{"formula": "nitrided SiO2/4H-SiC (polar faces)", "case": "Si atom (bonded to 4 O at 1.61 to 1.75 Å; 2.5 Å from the defect's centre; 4.6 Å into the amorphous SiO2 from the interface at the Si face (0001) of 4H-SiC) at an O vacancy (charge +1; spin moment 1 μB; 5.4 Å into the amorphous SiO2 from the interface at the C face (000-1) of 4H-SiC) in a stack", "xc": "PBEsol ΔSCF on HSE06 geometries", "remark": "atoms' shifts narrowly missed their lab check; one small model of the interface; the mean of any spin-split line; the carrier is trapped on other atoms nearby; the frozen core made Si's shifts 12% too large in test molecules; not converged with the cell's size", "Si 2p binding energy shift with respect to the same atom without the defect [eV]": 1.21}
{"formula": "amorphous HfO2 with 6.7 OH groups/nm²", "case": "N atom (bonded to 2 C and Mo; accepting an H bond from O) of intact adsorbed Mo(NMe2)4, surface coverage 0.84 nm⁻²", "xc": "PBEsol ΔSCF on r²SCAN+rVV10 geometries", "remark": "not checked against measurements; one small patch, and a learned potential made the glass; a lower magnetic state wasn't used; at best metastable, as a reacted form is lower", "N 1s binding energy shift with respect to N bonded to 2 C and Mo in vapour-phase Mo(NMe2)4 [eV]": -0.88}
{"formula": "hafnium", "sg": "P63/mmc", "case": "vacancy-mediated migration of Re, Hf-site substitutional–vacancy pair, vacancy also on the Hf site", "xc": "PBEsol on r²SCAN geometries", "remark": "not checked against measurements", "migration energy in the (001) plane [eV]": 0.96, "upper limit on the migration energy for diffusion in all three dimensions [eV]": 1.10, "highest saddle-point energy for solute jumps, relative to the most stable solute–vacancy pair [eV]": 0.96, "binding energy of the solute–vacancy pair (positive values mean binding) [eV]": 0.20}
{"formula": "β-Ga2O3 (C2/m) with As on 4.17% of the Ga sites (1.6×10²¹ cm⁻³)", "case": "periodic array of neutral dopants, site beside 6 O, at the undoped r2SCAN lattice, site symmetry m, no spin-orbit coupling", "xc": "HSE06 on r²SCAN geometries", "remark": "not checked against measurements; another form is close in energy, and other methods may prefer it", "calculated Eg between filled and empty bands (doped supercell, sampled k-points) [eV]": 2.476}
{"formula": "CuAu-I ordered InGaAs2", "sg": "P-4m2", "case": "Nb on Ga's site, an ordered alloy, in its lowest form at each charge", "xc": "DD-r²SCAN", "remark": "not checked against measurements", "lowest principal value of the force dipole tensor at defect charge q = 0 (positive when it dilates the crystal) [eV]": 2.6, "P2 (q = 0), elastic dipole tensor eigenvalue with P1 ≤ P2 ≤ P3 (positive for expansion) [eV]": 3.7, "highest principal component of the elastic dipole tensor, P_max (charge state 0, positive for expansion of the host) [eV]": 3.7}
{"formula": "wurtzite AlN", "sg": "P63mc", "case": "Hf on Al's site next to O on N's site, charge -1, spin 1/2, about Cs symmetry, nucleus: Al with 4 N at 1.88 to 1.89 Å, 5.32 Å from the atom with the most spin, mean of 2 alike", "xc": "DFT-HSE06", "e²qQ/h of ²⁷Al [MHz]": 1.70, "asymmetry parameter η": 0.24, "integrated spin magnetization in the atom's Voronoi volume [electrons]": 0.006, "net s-electron spin within the atom's projector augmented-wave sphere [electrons]": 0.002, "spin-up minus spin-down p occupation in the atom's PAW sphere [electrons]": 0.003}
{"formula": "amorphous indium gallium oxide with an atomic In:Ga ratio of 1:5", "case": "O atom (bonded to 3 Ga; 2.61 Å from the defect) at an O vacancy holding one H (charge +1; as H on metal; the missing O was bonded to 3 Ga; nearest metals Ga at 1.8 Å, Ga at 1.9 Å, Ga at 2.2 Å, Ga at 3.6 Å and Ga at 3.8 Å)", "xc": "HSE06 on r²SCAN geometries", "remark": "such values missed their lab check; a learned potential made the glass", "¹⁷O quadrupole coupling constant (C_Q) [MHz]": 5.51}
{"formula": "free-standing (001) slab of antipolar orthorhombic (Pbca) ZrO2 with 6 cation layers", "case": "Miller indices referred to the 10.1 × 5.3 × 5.1 Å cell, unpassivated, 1 Ti_Zr per 53 Å² surface cell, dopants in the outermost cation layer", "xc": "r²SCAN+rVV10", "remark": "not checked against measurements", "mean Δ bond vector, doped vs undoped, in cation layer 1 from the dopant-side face [angstrom]": 0.13, "mean Δ bond vector, doped vs undoped, in cation layer 2 from the dopant-side face [angstrom]": 0.03, "mean Δ bond vector, doped vs undoped, in cation layer 3 from the dopant-side face [angstrom]": 0.01, "mean Δ bond vector, doped vs undoped, in cation layer 4 from the dopant-side face [angstrom]": 0.01, "mean Δ bond vector, doped vs undoped, in cation layer 5 from the dopant-side face [angstrom]": 0.00, "mean Δ bond vector, doped vs undoped, in cation layer 6 from the dopant-side face [angstrom]": 0.00}
{"formula": "non-crystalline In–Ga–Zn oxide with [In]:[Ga]:[Zn] = 1:3:6", "case": "O atom (bonded to 2 Ga and 1 Zn at 1.85 to 2.00 Å), quenched structure 5, no defects", "xc": "HSE06 on r²SCAN geometries", "remark": "such values missed their lab check; a learned potential made the glass", "¹⁷O quadrupole coupling constant (C_Q) [MHz]": 4.61}
{"formula": "the gas-phase oxidative addition RhCl(PF3) + CH3OH → RhH(CH3O)Cl(PF3)", "xc": "PW6B95-D3(BJ)//ωB97X-D3(BJ)", "remark": "the same calculation in ωB97M-V missed its lab check on activation energies", "activation enthalpy at 298 K relative to the separated reactants on the triplet surface [kJ/mol]": 119.0}
{"formula": "atomic I adsorbed on Ru(0001) precovered with 1.3 dmpd per nm²", "case": "1.59 nm² cell, dmpd: 2,4-dimethylpentadienyl", "xc": "RPBE//rev-vdW-DF2", "remark": "the same calculation in rev-vdW-DF2 missed its lab check on clean surfaces", "adsorption energy (negative values indicate binding) [eV]": -2.91}
{"formula": "non-crystalline In–Ga–Zn oxide with [In]:[Ga]:[Zn] = 4:1:1", "case": "In atom (neighbours O at 2.07, 2.13, 2.17, 2.18, 2.33 and 2.45 Å; nearest metal Ga at 3.00 Å; 3.94 Å from the defect) at interstitial H (charge +1; as a hydroxyl; nearest metals Ga at 2.3 Å, Ga at 2.6 Å, In at 2.7 Å, Zn at 3.2 Å and In at 3.2 Å)", "xc": "LAK on r²SCAN geometries", "remark": "such values missed their lab check, which had only other elements; a learned potential made the glass; the sign means little, as η is near 1", "¹¹⁵In quadrupolar coupling constant C_Q [MHz]": 236, "electric field gradient asymmetry parameter": 0.99}
{"formula": "pristine Cu(111)", "case": "surface Cu atom (bonded to 9 Cu, and to O of the adsorbate; 0.1 Å above the adsorbate-free surface's top heavy atom; one of 3 alike) beside intact adsorbed Ge(OMe)4, surface coverage 1.14 nm⁻²", "xc": "RPBE ΔSCF on r²SCAN+rVV10 geometries", "remark": "its lab check passed, but had no case like this; at best metastable, as a reacted form is lower", "BE(Cu 2p3/2) relative to the Fermi edge with single-line experimental calibration [eV]": 932.39, "Cu 2p3/2 chemical shift referenced to the substrate's own Cu 2p3/2 line [eV]": -0.42}
{"formula": "BAs (F-43m) with Si on 1.56% of the B sites (5.7×10²⁰ cm⁻³)", "case": "periodic array of neutral dopants, at the undoped r2SCAN lattice, no spin-orbit coupling", "xc": "TASK on r²SCAN geometries", "remark": "not checked against measurements", "number of free electrons donated by each dopant atom": 1}
{"formula": "SnO2 glass", "case": "one H2 molecule, lowest-energy site in one cell, centered 2.32 Å from the nearest atom of the pristine glass, shortest contact H–O 2.01 Å", "xc": "PBE0-D3(BJ) on r²SCAN+rVV10 geometries", "remark": "not checked against measurements; a learned potential made the glass; for the intact gas, which may also react with the glass", "E_sol (vs. free gas, < 0 if bound) [eV]": 0.22}
{"formula": "outward diffusion of S at the Si-terminated PtSi(011) surface", "case": "axes b < a < c, 1.3 S atoms/nm², from its most stable site 2.37 to 4.73 Å deep to that up to 2.37 Å deep", "xc": "BEEF-vdW on rescaled rev-vdW-DF2 geometries", "remark": "not checked against measurements; metastable, as a structure with a displaced host atom lies lower; the saddle leads to a state with a displaced host atom; not the effective barrier, as the route passes a lower minimum that would trap the atom", "energy of the saddle point relative to the starting site, without zero-point energy [eV]": 0.49}
{"formula": "amorphous phase of InGaZnO4 (3 K/ps quench)", "case": "O atom (neighbours Zn at 1.88 Å (which has 4 O), In at 2.09 Å (5 O), In at 2.09 Å (6 O)), quenched sample no. 8, free of defects, convolved with a 1 eV broadening function, energies calibrated on the observed peak of ZnO", "xc": "r²SCAN with half a core hole", "remark": "not checked against measurements; a learned potential made the glass", "O K-edge absorption cross section at the 1st of 4 peaks [Mb]": 1.01, "O K-edge XANES peak height (absolute cross section, 2nd of 4 peaks) [Mb]": 0.83, "O K-edge XAS peak height (absolute cross section, 3rd of 4 peaks) [Mb]": 0.75, "O K-edge absorption cross section at the 4th of 4 peaks [Mb]": 0.72}
{"formula": "gas-phase reaction Mo(CO)5 + SiH(OSiH3)3 → MoH(Si(OSiH3)3)(CO)5", "case": "second reactant: a molecular model of a hydride; surface modeled: silica", "xc": "ωB97X-D3(BJ)", "remark": "the bond is only partly broken in the product", "ΔS of reaction at 1 bar and 298 K [J/(mol K)]": -178.0, "reaction zero-point energy change ΔE_ZPE [kJ/mol]": 2.9}
{"formula": "Al2SiO5 glass", "case": "reaction Al-O + HCl → Al-Cl + H-O of one molecule with one Al-O bond, product, typical 1.81 Å bond, attacked Al [4 O], leaving O [1 Si, 2 Al, 112° and 122° to the bond]", "xc": "r²SCAN+rVV10", "remark": "a learned potential made the glass; other bonds change too", "q_Bader(attacked Al) [e]": 2.50, "atoms-in-molecules (AIM) net charge of the leaving oxygen [e]": -1.54, "Bader charge of the chlorine from the molecule [e]": -0.81, "Bader charge on the transferred H atom [e]": 0.66}
{"formula": "an extra W atom in amorphous HfAl2O5", "case": "mean over cells' lowest sites", "xc": "PBEsol on r²SCAN geometries", "remark": "not checked against measurements; a learned potential made the glass", "(+5/+4) level relative to the valence band maximum [eV]": 1.22, "(+4/+3) level relative to the valence band maximum [eV]": 2.42, "(+3/+2) level relative to the valence band maximum [eV]": 2.69, "(+2/0) level relative to the valence band maximum [eV]": 2.80}
{"formula": "antipolar orthorhombic (Pbca) HfO2 with Gd on 6.25% of the cation sites and compensating vacancies on 1.56% of the O sites", "case": "clamped to the polar phase's (001) plane at +3% biaxial strain, in its own lowest orientation, one quasi-random Hf30Gd2O63 cell", "xc": "DFT-r2SCAN", "remark": "not checked against measurements; 4f levels left out", "calculated band-gap energy (counting any defect levels) [eV]": 4.44}
{"formula": "the reaction CO2* → CO* + O* on Ni-terminated δ-Ni2Si(100) (axes b < a < c) precovered with 5.7 CO per nm²", "case": "1.05 nm² cell", "xc": "harmonic transition-state theory on optB88-vdW//rev-vdW-DF2", "remark": "the same calculation in rev-vdW-DF2 missed its lab check on clean surfaces' barriers; the layer rearranges into a higher form than its reference, and a lower one may exist", "200 °C forward rate constant, log10(k/s⁻¹)": 4.0, "300 °C forward rate constant, log10(k/s⁻¹)": 5.3, "400 °C forward rate constant, log10(k/s⁻¹)": 6.1, "log10 of the reverse rate constant in s⁻¹ at 300 °C, per site at unit coverages": 0.5, "log10(sr) at 300 °C, with sr the reactive sticking coefficient without blocking by the layer": -5.8}
{"formula": "α-cristobalite SiO2 (101) with silanol number αOH = 4.9 nm⁻² (single silanols)", "case": "surface Si atom (bonded to 4 O, and to N of the adsorbate; 1.2 Å below the adsorbate-free surface's top heavy atom) beside the adsorbed product of the step O-AlMe2* + N2H4 → O-AlMe(NHNH2)* + CH4 (earlier: AlMe3 monomer binds at O-H and loses Me as CH4), surface coverage 0.61 nm⁻²", "xc": "PBEsol ΔSCF on r²SCAN+rVV10 geometries", "remark": "its lab check passed, but had no case like this; the product may have lower forms", "Si 2p3/2 core-level binding energy (CLBE, from the surface's pre-adsorption vacuum level, aligned to one measured peak) [eV]": 108.81, "Si 2p3/2 chemical shift referenced to the substrate's own Si 2p3/2 line [eV]": 0.41}
{"formula": "reaction Ru(C6H6)* → Ru(cyclo[CCHCHCHCHCH])* + H* on Ru/Si-terminated CsCl-type RuSi(110) precovered with 14.4 Si per nm²", "case": "simulation cell of 0.97 nm² in the surface plane", "xc": "harmonic transition-state theory on optB88-vdW//rev-vdW-DF2", "remark": "the same calculation in rev-vdW-DF2 missed its lab check on clean surfaces' barriers; the surface itself rearranges; the barrier may be too low, as DFT didn't follow the whole path", "200 °C forward rate constant, log10(k/s⁻¹)": -5.5, "300 °C forward rate constant, log10(k/s⁻¹)": -2.2, "400 °C forward rate constant, log10(k/s⁻¹)": 0.2, "log10 of the reverse rate constant in s⁻¹ at 300 °C, per site at unit coverages": 0.6}
{"formula": "ligand redistribution TaHBr4(g) + SiH4(g) → TaH2Br3(g) + SiH3Br(g)", "xc": "CCSD(T)//ωB97X-D3(BJ)", "remark": "not checked against measurements; its basis overbinds saddles with such heavy atoms, so the barrier is probably too low", "enthalpic barrier at 298 K from infinitely separated reactants along the singlet reaction path [kJ/mol]": 79.9}
{"formula": "bixbyite In2O3", "sg": "Ia-3", "case": "N on O's site next to a vacancy of In, charge +1, spin 1/2, on the In site with 6 O at a mean 2.19 Å, about C1 symmetry, nucleus: In with 6 O at 2.12 to 2.30 Å, 3.04 Å from the atom with the most spin", "xc": "DFT-HSE06", "remark": "this charge is never the stable one; the isotropic part lacks core polarization", "¹¹⁵In isotropic hyperfine constant [MHz]": 124, "axial hyperfine parameter b for indium-115 (with A∥ = a + 2b) [MHz]": 5.58}
{"formula": "Si0.5Ge0.5(001)/SiO2 interface with Si0.5Ge0.5 pseudomorphically strained to Si", "case": "Si dangling bond (backed by two Si and one Ge, a model of the Pb1 centre) near the interface, 1.0 Å into the Si0.5Ge0.5 from interface 1, total charge 0, reaction: Si• + HF → Si-F + H", "xc": "LC-ωPBE", "remark": "one path at one site in one model; a route with other bond changes is lower; the released atom ends up bonded, not free; not checked against measurements", "apparent reaction barrier measured from the isolated neutral dangling bond and gaseous HF [eV]": 1.88}
{"formula": "niobium disilicide", "sg": "P6222", "case": "vacancy-mediated migration of Be, Si-site substitutional–vacancy pair, vacancy also on the Si site", "xc": "PBEsol on r²SCAN geometries", "remark": "the same calculation in r2SCAN missed its lab check", "Ea for diffusion at constant cv [eV]": 0.96}
{"formula": "Ga vacancy point defect near the junction of GaN(0001) and Al0.5Ga0.5N lattice-coherent with it in the plane", "case": "1.6 Å into Al0.5Ga0.5N from interface 1, Ga-face (0001) GaN against Al0.5Ga0.5N, site bonded to 4 N", "xc": "DFT-HSE06", "remark": "one site in one model", "integrated spin density in charge state 0 [μB]": 3, "shortest N-N distance across the vacancy in charge state 0 [angstrom]": 3.44, "largest Hirshfeld-projected spin on any one atom, an N atom, charge state 0 [μB]": 0.62}
{"formula": "silicon nitride", "sg": "P31c", "case": "α-Si3N4-type, uniaxial-stress tension in the [2-1-10] direction, remaining stresses relaxed", "xc": "DFT-r2SCAN", "stiffness of the softest long-wavelength acoustic mode at a tensile strain of 17.5% [GPa]": 65.6}
{"formula": "the product complex of the gas-phase protolysis WCl4F + HF → WCl3F2 + HCl", "case": "doublet", "xc": "ωB97X-D3(BJ)", "molar entropy at 298 K and 1 bar referenced to the isolated reactants [J/(mol K)]": -127.7, "Hirshfeld partial charge summed over the first reactant's atoms [e]": 0.01, "net spin population on the first reactant fragment": 1.00}
{"formula": "adsorbed iridium cluster of 2 atoms on clean monoclinic ZrO2(-111)", "case": "no reaction with the surface", "xc": "DFT-PBEsol", "remark": "the same calculation in r2SCAN+rVV10 missed its lab check; rests on an intact structure that is metastable against reacting with the surface; the heaped form may be barely stable, or a saddle", "energy of the non-flat (heaped or upright) geometry referenced to the flat-lying geometry [eV]": 1.98}